{"compound": "VPd₂Pt", "space_group": "P4/mmm", "system": "-1.6% equibiaxial strain in (100)", "method": "SevenNet-l3i5 (machine-learned potential)", "strain energy [meV per atom]": 5.819, "average in-plane stress (tensile positive) [GPa]": -4.039}
{"compound": "MgTe", "space_group": "P4₂/mnm", "system": "under 1.5 GPa pressure", "method": "sX-LDA", "calculated VBM–CBM gap [eV]": 2.80, "expt.": "MgTe (zincblende, F-43m) at ambient pressure: band gap 3.4 eV (direct, low temperature)"}
{"compound": "Cd4TeSe3", "space_group": "P-43m", "method": "PET-OMat-S (machine-learned potential)", "directionally averaged lattice thermal conductivity κL at 300 K [W m⁻¹ K⁻¹]": 5.372, "Tr(κL)/3 at 300 K with zero isotopic mass variance [W m⁻¹ K⁻¹]": 5.448}
{"compound": "In₅GaS₈", "space_group": "I4̄", "system": "under 6 GPa pressure", "method": "DFT (LDA)", "atomic volume [Å3/atom]": 18.8}
{"compound": "Mg₃ZnTe₄", "space_group": "P4̄3m", "method": "HLE16", "orientationally averaged electronic relative permittivity εr,∞": 4.752, "mean long-wavelength refractive index": 2.180, "extraordinary minus ordinary refractive index": 0.000}
{"compound": "LuCuO₂", "space_group": "P6₃/mmc", "system": "-1.5% equibiaxial strain in (101̄0)", "method": "DFT-PBEsol", "strain energy [meV per atom]": 5.917, "average in-plane stress (tensile positive) [GPa]": -4.488}
{"compound": "MgS", "space_group": "P4₂/mnm", "system": "+1% equibiaxial strain in (110)", "method": "HSE06+BSE", "refractive index at 589 nm including excitonic effects": 2.239, "expt.": "unstrained MgS (B1, Fm-3m): refractive index 2.271 (at 589 nm)"}
{"compound": "Zn₅S₃SeTe", "space_group": "R3m", "system": "+1.5% equibiaxial strain in (101̄0)", "method": "DFT-PBEsol", "atomic volume [Å3/atom]": 21.8}